Within r2SCAN meta-GGA, Zn₂SnO₄ (P₄₁₂₂) with substitutional Sb_Zn on 3.12% of Zn sites, 7.7×10²⁰ /cm³ (periodic array of neutral dopants, site beside 4 O, at the undoped r2SCAN lattice, a competing form, moved to the site beside 6 O, site symmetry 2) (remark: not checked against measurements) is found to have a relative energy versus the ground-state form with site point symmetry 2 of 0.40 eV, an average Sb nearest-neighbor distance of 2.264 Å, a min. NN distance of Sb of 2.115 Å, a longest bond distance from Sb to its first coordination shell of 2.422 Å and a Sb off-center displacement of 0.07 Å.

Ga-doped Zn₂SnO₄ (P₄₁₂₂), 12.5% Ga_Zn, 3.1×10²¹ cm⁻³ (periodic array of neutral dopants, site beside 6 O, at the undoped r2SCAN lattice, a competing form, moved to the site beside 4 O, site symmetry 2) was studied in r2SCAN meta-GGA (remark: not checked against measurements), where its relative energy versus the ground-state form with site point symmetry 2 equals 0.23 eV, its average Ga nearest-neighbor distance equals 1.909 Å, its min. NN distance of Ga equals 1.893 Å, its longest bond distance from Ga to its first coordination shell equals 1.924 Å and its Ga off-center displacement equals 0.01 Å.